Computed values

## ReMoPSb₃ in Cm
GGA-PBEsol results
mean first-shell distance ⟨R⟩ for the Sb site: 2.887 Å

## C6Cl2Sb2S4 in P21/c
r2SCAN+D3(BJ) results
mean first-shell distance ⟨R⟩ for the Sb site: 2.125 Å